near-interfacial V_O in an amorphous HfO$_2$/InGaZn$_4$O$_7$ bilayer, both layers amorphous, d = 0.1 Å from interface 2 into a-InGaZn$_4$O$_7$, first shell 2 Hf / 1 Zn, E$_F$ = E$_V$ (a-InGaZn$_4$O$_7$), μ ref. O$_2$ molecule by DFT (r2SCAN) (remark: one site in one model; a lower structure may be missing; not checked against measurements) -> E$_{form}$(q = +2) -0.20 eV
Y-doped monoclinic Hf$_{0.5}$Zr$_{0.5}$O$_2$ (P21/c) with Y on 6.25% of cation sites and charge-compensating vacancies on 1.56% of O sites, ε$_{xx}$ = ε$_{yy}$ = -1% referred to the polar phase's (001) plane, this phase's own lowest-energy orientation, one SQS realization, Hf$_{15}$Zr$_{15}$Y$_2$O$_{63}$ by r2SCAN+rVV10 -> density 7.883 g/cm^3, effective polar phonon frequency 356 cm-1